Computed values

| Crystal | Case | Functional | Remark | Result |
|---|---|---|---|---|
| Ir(111) with one fcc-bound O atom per four top-layer Ir atoms (2×2 periodicity) | Si atom (bonded to 4 Cl) of intact adsorbed SiCl4, adsorbed at a surface density of 0.98 × 10¹⁴ per cm² | RPBE ΔSCF on r²SCAN+rVV10 geometries | its lab check passed, but had no case like this; at best metastable, as a reacted form is lower | binding energy E<sub>b</sub> of the silicon 2p3/2 level with respect to the Fermi energy after calibration to one experimental line 103.03 eV |
| Si(111), with one H on each top Si atom | surface Si atom (bonded to 3 Si, and to O of the adsorbate; 0.6 Å below the adsorbate-free surface's top heavy atom) beside reacted N2O (split into N2 (with no bond to the surface) and O (on Si)), coverage 0.87 per nm² | PBEsol ΔSCF on r²SCAN+rVV10 geometries | other products may be lower | binding energy E<sub>b</sub> of the silicon 2p3/2 level with respect to the vacuum level of the surface without adsorbates (calibrated to one measured line) 104.79 eV; Si 2p3/2 binding energy shift relative to the substrate peak 0.66 eV |
| pristine rhodium (111) substrate | Si atom (in ISi; bonded to I, and to 3 Rh of the surface) of reacted SiI4 (split into ISi (on Rh) and 3 × I (on Rh)), adsorbed at a surface density of 1.01 × 10¹⁴ per cm² | PBEsol ΔSCF on r²SCAN+rVV10 geometries | its lab check passed, but had no case like this; other products may be lower | binding energy E<sub>b</sub> of the silicon 2p3/2 level with respect to the Fermi energy after calibration to one experimental line 99.57 eV |
| TMS-functionalized α-cristobalite SiO<sub>2</sub>(101) with 2.4 O-TMS and 2.4 OH per nm² | surface Si atom (bonded to O and 2 C, and to O of the adsorbate; 1.4 Å below the adsorbate-free surface's top heavy atom) beside reacted acetic acid (turned into C3H7O2 (with CH3 from the slab, on Si)), adsorbed at a surface density of 0.61 × 10¹⁴ per cm² | HSE06 ΔSCF on r²SCAN+rVV10 geometries | its lab check passed, but had no case like this; one of several forms of this termination; other products may be lower | binding energy E<sub>b</sub> of the silicon 2p3/2 level with respect to the vacuum level of the surface without adsorbates (calibrated to one measured line) 106.55 eV; Si 2p3/2 binding energy shift relative to the substrate peak -1.32 eV |
| clean C54-TiSi<sub>2</sub>(001) | surface Si atom (bonded to 2 Si and 4 Ti, and to Si of the adsorbate; 0.1 Å above the adsorbate-free surface's top heavy atom) beside reacted SiHCl3 (split into Cl2HSi (on Si and Ti) and Cl (on Ti)), adsorbed at a surface density of 0.64 × 10¹⁴ per cm² | RPBE ΔSCF on r²SCAN+rVV10 geometries | its lab check passed, but had no case like this; the thin slab distorts; the surface is metastable, as it has a lower form; other products may be lower | binding energy E<sub>b</sub> of the silicon 2p3/2 level with respect to the Fermi energy after calibration to one experimental line 99.47 eV; Si 2p3/2 binding energy shift relative to the substrate peak 0.39 eV |
| clean β-Si<sub>3</sub>N<sub>4</sub>(0001) surface | surface Si atom (bonded to 3 N, and to O of the adsorbate; 0.2 Å below the adsorbate-free surface's top heavy atom) beside intact adsorbed O2, adsorbed at a surface density of 0.67 × 10¹⁴ per cm² | PBEsol ΔSCF on r²SCAN+rVV10 geometries | its lab check passed, but had no case like this; the surface is metastable, as it has a lower form; at best metastable, as a reacted form is lower | binding energy E<sub>b</sub> of the silicon 2p3/2 level with respect to the vacuum level of the surface without adsorbates (calibrated to one measured line) 106.44 eV; Si 2p3/2 binding energy shift relative to the substrate peak -0.28 eV |
| uncovered (111) face of CoSi<sub>2</sub> with a terminal silicon–cobalt–silicon trilayer | surface Si atom (bonded to 3 Co and Si, and to N of the adsorbate; 0.1 Å above the adsorbate-free surface's top heavy atom) beside reacted SiH(NMe2)3 (split into C6H18N3Si (on Co and Si) and H (on Co)), adsorbed at a surface density of 0.91 × 10¹⁴ per cm² | PBEsol ΔSCF on r²SCAN+rVV10 geometries | its lab check passed, but had no case like this; other products may be lower | binding energy E<sub>b</sub> of the silicon 2p3/2 level with respect to the Fermi energy after calibration to one experimental line 99.75 eV; Si 2p3/2 binding energy shift relative to the substrate peak 0.17 eV |
| pristine copper (111) substrate | Si atom (in Cl5Si2; bonded to 3 Cl and Si) of reacted Si2Cl6 (split into Cl5Si2 (on Cu) and Cl (on Cu)), adsorbed at a surface density of 1.14 × 10¹⁴ per cm² | RPBE ΔSCF on r²SCAN+rVV10 geometries | its lab check passed, but had no case like this; other products may be lower | binding energy E<sub>b</sub> of the silicon 2p3/2 level with respect to the Fermi energy after calibration to one experimental line 101.98 eV |
| bare Ge(100), with buckled dimers (p(2×2)) | Si atom (in Cl2HSi; bonded to H and 2 Cl, and to Ge of the surface) of reacted SiHCl3 (split into Cl2HSi (on Ge) and Cl (on Ge)), coverage 0.78 per nm² | HSE06 ΔSCF on r²SCAN+rVV10 geometries | its lab check passed, but had no case like this; other products may be lower | binding energy E<sub>b</sub> of the silicon 2p3/2 level with respect to the vacuum level of the surface without adsorbates (calibrated to one measured line) 106.52 eV |
| TiN(111), with a full layer of O in the places of the next N, and H on one O in three | Si atom (in C7H18NSi, which has no bond to the surface; bonded to N and 3 C) of reacted trimethyl(pyrrolidino)silane (turned into C7H18NSi (with H from the slab, with no bond to the surface)), coverage 1.08 per nm² | PBEsol ΔSCF on r²SCAN+rVV10 geometries | its lab check passed, but had no case like this; an idealized termination; other products may be lower; the hole is probably overscreened in this small cell; a charge-transfer final state, so the main line may lie higher | binding energy E<sub>b</sub> of the silicon 2p3/2 level with respect to the Fermi energy after calibration to one experimental line 102.79 eV |
| Si<sub>0.5</sub>Ge<sub>0.5</sub>(100)-(2×1) slab whose dimer atoms each carry one H | surface Si atom (bonded to 2 Si and Ge, and to O of the adsorbate; 1.3 Å below the adsorbate-free surface's top heavy atom) beside reacted RuO4 (split into O3Ru (on Ge and Si) and O (on Si)), adsorbed at a surface density of 0.82 × 10¹⁴ per cm² | HSE06 ΔSCF on r²SCAN+rVV10 geometries | its lab check passed, but had no case like this; one random arrangement of the alloy; other products may be lower | binding energy E<sub>b</sub> of the silicon 2p3/2 level with respect to the vacuum level of the surface without adsorbates (calibrated to one measured line) 104.81 eV; Si 2p3/2 binding energy shift relative to the substrate peak 0.81 eV |
| bare Ru(0001) | Si atom (in ClSi; bonded to Cl, and to 3 Ru of the surface) of reacted Si2Cl6 (split into ClSi (on Ru), 3 × Cl (on Ru) and Cl2Si (on Ru)), coverage 0.99 per nm² | RPBE ΔSCF on r²SCAN+rVV10 geometries | its lab check passed, but had no case like this; other products may be lower | binding energy E<sub>b</sub> of the silicon 2p3/2 level with respect to the Fermi energy after calibration to one experimental line 99.86 eV |
| Al<sub>2</sub>O<sub>3</sub> (amorphous, 7.2 surface OH per nm²) | Si atom (bonded to N and 3 C) of intact adsorbed SiMe3(NMe2), adsorbed at a surface density of 0.90 × 10¹⁴ per cm² | HSE06 ΔSCF on r²SCAN+rVV10 geometries | its lab check passed, but had no case like this; one small patch, and a learned potential made the glass; the surface is metastable, as it has a lower form | binding energy E<sub>b</sub> of the silicon 2p3/2 level with respect to the vacuum level of the surface without adsorbates (calibrated to one measured line) 106.37 eV |
| AlN(10-10), with one NH2 on each top Al and one H on each top N | Si atom (in ClH2Si; bonded to 2 H and Cl, and to 2 N of the surface) of the adsorbed product of the step N-H* + SiH2Cl2 → N-SiH2Cl* + HCl, coverage 1.08 per nm² | PBEsol ΔSCF on r²SCAN+rVV10 geometries | its lab check passed, but had no case like this; the product may have lower forms | binding energy E<sub>b</sub> of the silicon 2p3/2 level with respect to the vacuum level of the surface without adsorbates (calibrated to one measured line) 104.99 eV |
| HfO<sub>2</sub> (amorphous, 6.7 surface OH per nm²) | Si atom (in Cl3Si; bonded to 3 Cl, and to O of the surface) of reacted SiCl4 (split into Cl3Si (on O) and Cl (on Hf)), adsorbed at a surface density of 0.84 × 10¹⁴ per cm² | PBEsol ΔSCF on r²SCAN+rVV10 geometries | its lab check passed, but had no case like this; one small patch, and a learned potential made the glass; other products may be lower | binding energy E<sub>b</sub> of the silicon 2p3/2 level with respect to the vacuum level of the surface without adsorbates (calibrated to one measured line) 107.77 eV |
| pristine NiSi(010) in the Pnma setting with b as the smallest lattice parameter | Si atom (in C3H9Si; bonded to 3 C, and to Si of the surface) of reacted SiMe3F (split into C3H9Si (on Si) and F (on Si)), adsorbed at a surface density of 0.89 × 10¹⁴ per cm² | r²SCAN ΔSCF on r²SCAN+rVV10 geometries | its lab check passed, but had no case like this; the thin slab distorts; the surface is metastable, as it has a lower form; other products may be lower | binding energy E<sub>b</sub> of the silicon 2p3/2 level with respect to the Fermi energy after calibration to one experimental line 99.45 eV; Si 2p3/2 binding energy shift relative to the substrate peak -0.12 eV; Si 2p3/2 initial-state shift vs. the substrate line -1.21 eV; final-state (screening) contribution to the Si 2p3/2 binding energy shift from the substrate line 1.09 eV |
| pristine tungsten (110) substrate | Si atom (bonded to O and 3 C) of intact adsorbed SiMe3(OMe), adsorbed at a surface density of 0.88 × 10¹⁴ per cm² | PBEsol ΔSCF on r²SCAN+rVV10 geometries | its lab check passed, but had no case like this; the hole is probably overscreened in this small cell | binding energy E<sub>b</sub> of the silicon 2p3/2 level with respect to the Fermi energy after calibration to one experimental line 101.54 eV |
| bare amorphous InGaZnO4 | Si atom (in H8NSi3; bonded to 2 H and N, and to O of the surface) of reacted trisilylamine (split into H8NSi3 (on O and Zn) and H (on Ga)), coverage 0.86 per nm² | r²SCAN ΔSCF on r²SCAN+rVV10 geometries | its lab check passed, but had no case like this; one small patch, and a learned potential made the glass; other products may be lower | binding energy E<sub>b</sub> of the silicon 2p3/2 level with respect to the vacuum level of the surface without adsorbates (calibrated to one measured line) 107.67 eV |